Calculated properties

* Ba3Nb2O7 (I4/mmm): r2SCAN+rVV10 rigidity modulus 71 GPa, E-modulus 184 GPa